Computed values

At the DFT (r2SCAN) level, a neutral Pt vacancy (VPt) (site 1 of 5) in Cu$_3$Pt$_5$ (space group P1) (24 atoms per supercell) shows a mean density of states in a window of roughly ±0.4 eV centred on E$_F$ of 0.864 states/eV per atom. At the PET-OMAD-S (machine-learned potential) level, a neutral Mo vacancy (VMo) in MoW$_2$ (space group Cmmm) (supercell size: 24 atoms, chemical potential limit: W-rich) shows a formation energy E$_f$ of 3.39 eV. According to hybrid DFT (HSE06), Te substituting for As (site 4 of 4) in In3Ga3As4Sb2 (space group Pm) (1 in 8) has a computed E$_{gap}$ (HOMO-LUMO) of 0.000 eV. According to PBEsol+DMFT, P substituting for C (next to 3 Hf and 3 Ti) in TiHf2C2N (space group P3m1) (1 in 8) has a largest persistent d-electron local moment in the paramagnet of 0.097 Bohr magnetons and a largest equal-time local magnetic moment of any d shell of 1.507 Bohr magnetons. According to DFT (PBEsol), the (11-20) surface of NaCuBrI (space group P3m1) (4.3 Å film) has an E$_{vac}$ − E$_{VBM}$ of 4.83 eV. At the DFT (PBEsol) level, Mn5ZnGa4 (space group P4/mmm) shows an E$_{form}$ of -0.10 eV/atom. At the hybrid DFT (HSE06) level, neutral Ca on the Sn site (CaSn) (site 3 of 3) in Ca$_2$IrSn$_8$ (space group P4/mmm) (vs. pure elements, 33 atoms/cell) (remark: doubtful: it includes the strain energy of another functional's geometry) shows a formation energy E$_f$ of -0.79 eV. According to DFT (r2SCAN), Ta substituting for Y (6-fold site) in Y2VO5 (space group C2/c) (1 in 8) has a total spin moment per cell of 6 Bohr magnetons and a maximum site-projected spin moment of 1.481 Bohr magnetons. At the RPA@PBEsol level, Co$_4$NbW (space group F-43m) (remark: doubtful: it includes the strain energy of another functional's geometry) shows a NbCo$_2$–WCo$_2$ mixing energy (Fd-3m endmembers as reference) of 11.13 meV per atom. According to hybrid DFT (HSE06), a (1 1 0)-oriented surface of Ba$_2$MgO$_6$Se (space group Fm-3m) (d$_{slab}$ = 11.2 Å) has an average distance from each atom to its closest neighbor of 2.008 Å, a film thickness measured between the outermost atomic centers of 10.76 Å and a shortest interatomic distance of 1.693 Å. At the DFT (PBEsol) level, a neutral Mg interstitial (Mg$_{\mathrm{i}}$) in Cd$_3$Mg$_2$S$_4$Te (space group R3m) (40 atoms per supercell) shows a computed max. energy gap near E$_F$ of 1.023 eV and a computed E$_{gap}$ (HOMO-LUMO) of 0.000 eV. At the PET-OMat-S (machine-learned potential) level, Pd5Ag2 (space group C2/c) shows a volume of 16.0 Å³ per atom.